compound	symmetry	method	remark	energy of mixing from Zr2TaNb2N5 and Hf2TaNb2N5 in the Imm2 structure [meV/atom]
orthorhombic HfZrTaNb2N5	Imm2	SevenNet-0 (machine-learned potential)	doubtful: the cell and its end members may not have kept one structure	-3.187